Calculated properties

[PBE0-D3(BJ)] the gas-phase reaction SbF → Sb + F: Sb-F distance to the leaving ligand in the reactant = 1.920 Å, total Wiberg-Mayer bond order to the leaving ligand = 0.72, relaxed force constant of the bond that breaks = 362 N/m, Bader charge on the leaving ligand in the reactant = -0.71 e, electronic dissociation energy to unrelaxed fragments = 401 kJ/mol